1. BaVMnP2 (#5): GGA-PBEsol density of states within about 0.4 eV of the Fermi energy 0.737 states/eV per atom, spin polarization around the Fermi energy -3.02 %, highest spin moment of any atom 1.861 μB, energy relative to the ordered I-4m2 structure 12.17 meV/atom
2. HfAl12 (#225): r2SCAN meta-GGA density of states within about 0.4 eV of the Fermi energy 0.377 states/eV per atom
3. Zr3Ni4Ge4 (#71), under +4.5% shear between [100] and [010]: AM05 density of states within about 0.4 eV of the Fermi energy 0.448 states/eV per atom
4. CrTa4NbC6 (P2/m): PBEsol+SOC density of states within about 0.4 eV of the Fermi energy 0.378 states/eV per atom, highest spin moment of any atom 1.940 μB, largest single-atom μ_orb (magnitude) 0.010 μB